DFT results

compound; symmetry; case; functional; result
Nb2TiVO8; #8; -2.4% biaxial strain in the (001) plane, other dimensions held; PBE; "density of states within about 0.4 eV of the Fermi energy 0.350 states/eV per atom; near-EF spin polarization 67.99 %; maximum spin magnetic moment on a single atom 1.550 μ_B"
NaLiCr2F8; #71; -; revPBE; maximum spin magnetic moment on a single atom 2.770 μ_B